Computed values

formula  case  method  remark  transition state energy with respect to the isolated reactants [eV]  reverse barrier (largest rise from a minimum to a saddle) [eV]
α-cristobalite SiO2(101) with 4.9 single silanols per nm²  reaction O-Ti(C5Me5)(OMe)2* + O3 → O-Ti(OMe)2(C5Me5O3)* (oxidant's insertion; following O-H* + Ti(C5Me5)(OMe)3 → O-Ti(C5Me5)(OMe)2* + MeOH; the grafted Ti is bonded to one O of the surface), 1.63 nm² cell  HSE06-D3(BJ)//r²SCAN+rVV10  not checked against measurements; one determinant describes ozone poorly  0.29  1.18